According to HSE06, a defect pair of a carbon substitutional on aluminum and an aluminum vacancy defect in alpha-Al₂O₃ (charge -1, spin 1/2, about C1 symmetry, nucleus: O with 3 Al at 1.87 to 1.94 Å, with the most spin) has a ¹⁷O principal hyperfine coupling constant (smallest in magnitude) of 69.4 MHz, a ¹⁷O HFC principal value Aii (second largest in magnitude) of 69.9 MHz, a largest-magnitude principal value of the ¹⁷O hyperfine tensor of -296 MHz and a core-polarization contribution to the ¹⁷O isotropic hyperfine coupling constant of 102 MHz.

At the PBEsol on HSE06 geometries level, a substitutional yttrium impurity in Si (charge 0, spin 1/2, about C1 symmetry, nucleus: Si with 3 Si at 2.32 to 2.35 Å and 1 Y at 2.80 Å, part of the defect and with the most spin) (remark: sensitive to the k-mesh) shows a Voronoi spin population of the atom of 0.160 electrons.

According to PBE0-D3(BJ)//ωB97X-D3(BJ), gaseous In(C5Me5) (name: (pentamethylcyclopentadienyl)indium) (remark: not checked against measurements; the ion is at best metastable) has an adiabatic electron affinity EA_ad of -0.12 eV and an anion vertical detachment energy of 0.24 eV.

According to r2SCAN+rVV10, the band of the Si-N stretch of NH bonded to Al and Si (mixed with the skeletal bend at Si bonded to three C and N; bend of NH bonded to three Al; one mode per cell) at the reacting site after the step N-H* + SiMe3(NMe2) → N-SiMe3* + HNMe2 on (10-10) surface of AlN with one NH₂ group bonded to each outermost aluminum and one hydrogen atom to each outermost nitrogen (cell covering 0.9 square nanometres) (remark: the product may have lower forms) has a harmonic wavenumber of 927 1/cm.

According to ωB97X-V, the product complex of the gas-phase ligand exchange RuF5 + AlH(CH3)2 → RuHF4 + Al(CH3)2F (quartet) has a F–Al bond length for the shorter additional bond between the two reactants of 1.81 Å, a bond order (Mayer) of the shorter extra fluorine–aluminum bond joining the two reactants of 0.59, a d(F–Al) of the longer extra bond linking the two reactants of 1.85 Å, a F–Al Mayer bond order (longer extra bond linking the reactants) of 0.54, a Hirshfeld fragment charge (first reactant) of -0.48 e and an α minus β electron population on the first reactant's atoms of 2.05.

According to r²SCAN, LiPtGa₂ [Fm-3m, cubic] (remark: not checked against measurements) has an electron-phonon coupling strength λ of 0.503, a λtr of 0.495 and an ω_log of 10.9 meV.

According to RPBE, the asymmetric 44.4° grain boundary (1 -11 5)/(-1 -1 1) (Σ21) in fluorite PtAl2 (remark: not checked against measurements) has a specific grain boundary energy of 0.78 J/m².

According to one-shot HSE06 on r2SCAN+rVV10 orbitals and geometries, a free-standing (101) film of 8 cation layers cut from polar orthorhombic (Pca21) Hf0.5Zr0.5O2 (polar axis c, Hf and Zr in alternate planes, with 5 H2O taken up on each face per 37 Å² cell) (remark: not checked against measurements) has a polymorph energy of the bulk from which the slab was cut, measured from the monoclinic (P21/c) bulk of 66.1 meV per cation.